[HSE06] ZrMo2C2 [Immm]: calculated band gap = 0.00 eV
[HSE06] double perovskite LiLa2TaO6, external pressure of 3 GPa: volume = 12.6 Å³ per atom
[r2SCAN] CsMg2I5 [C2]: bulk modulus = 7 GPa
[OFR2] BaMgCu [P4/nmm]: density of states within about 0.2 eV of the Fermi level = 0.780 states/eV per atom